compound, space group, theory, bulk modulus [GPa]
Sc5Bi4Te, I4/m, r2SCAN+rVV10, 67
Hg3Mo8Se16, P-3m1, r2SCAN+rVV10, 42
BaLa5In2, No. 123, GGA-PBEsol, 38
In3S4, No. 12, r²SCAN, 50